MgCaOS(100) slab (#29), Mg-terminated, with O beneath by r2SCAN meta-GGA → isotropic surface stress f (tensile positive) 0.2 N/m
rocksalt YSb(110) slab (#225), YSb-terminated, with YSb beneath by r2SCAN+rVV10 → isotropic surface stress f (tensile positive) 1.2 N/m
SnNa4O4(011) slab (#2), Na-terminated, with NaO beneath by r2SCAN meta-GGA → isotropic surface stress f (tensile positive) 0.1 N/m
Bi2GeS4(011) slab (#62), S-terminated, with BiS beneath by r2SCAN+rVV10 → isotropic surface stress f (tensile positive) 0.2 N/m